Sr₃RhSn₂ in #62 was studied in r²SCAN, where its ρλ product along the least favorable axis equals 207 ×10⁻¹⁶ Ω m².